Simulation summary

H-terminated Ge(110) (one H per top Ge atom) with 2.2 H per nm² replaced by Cl, 1.36 nm² supercell | r²SCAN+rVV10 (remark: from a provisional projection) | arithmetic mean of the Cl-Ge ICOHP over added Cl atoms bonded to 1 Ge -5.83 eV | mean ICOBI per Cl–Ge bond, added Cl with 1 Ge neighbours 0.83